Computed values

low-density a-InGaZnO4 model with ρ = 5.53 g·cm⁻³, O atom (bonded to 1 Ga and 2 Zn; to 1 Ga and 3 Zn without the defect; 3.54 Å from the defect) at an O vacancy (charge +2; the missing O was bonded to 1 Ga and 3 Zn; nearest metals Ga at 2.3 Å, Zn at 2.6 Å, Zn at 3.1 Å, Zn at 3.5 Å and Ga at 3.6 Å); LAK on r2SCAN geometries (remark: such values missed their lab check; a learned potential made the glass); quadrupole coupling C_Q of ¹⁷O -2.97 MHz